DFT results

Within r2SCAN with spin-orbit coupling, by independent particles and with the shift to HSE06's gap, where absorption reaches 1 per μm, AgBiW2O8 in C2/m (gap: HSE06, wavelength: 589, thickness: 500) (remark: by direct transitions alone, 0.15 eV above the indirect gap) is found to have a photon energy at which absorption reaches 1 per μm with spin-orbit coupling of 3.57 eV.
Within r2SCAN with spin-orbit coupling, by independent particles and with the shift to HSE06's gap, where absorption reaches 1 per μm, Bi2WO6 in Aea2 (gap: HSE06, wavelength: 589, thickness: 500) (remark: 0.51 eV above the gap) is found to have a photon energy at which absorption reaches 1 per μm with spin-orbit coupling of 3.77 eV.
Within r2SCAN with spin-orbit coupling, by independent particles and with the shift to HSE06's gap, where absorption reaches 1 per μm, chalcopyrite AgGaTe2 (gap: HSE06, wavelength: 589, thickness: 500) is found to have a photon energy at which absorption reaches 1 per μm with spin-orbit coupling of 1.19 eV.
Within r2SCAN with spin-orbit coupling, by independent particles and with the shift to HSE06's gap, where absorption reaches 1 per μm, SnAs4O12 in Pbcn (gap: HSE06, wavelength: 589, thickness: 500) (remark: 0.42 eV above the gap) is found to have a photon energy at which absorption reaches 1 per μm with spin-orbit coupling of 4.75 eV.
LaCuOTe in P4/nmm (gap: HSE06, wavelength: 589, thickness: 500) was studied in r2SCAN with spin-orbit coupling, by independent particles and with the shift to HSE06's gap, where absorption reaches 1 per μm, where its photon energy at which absorption reaches 1 per μm with spin-orbit coupling equals 2.28 eV.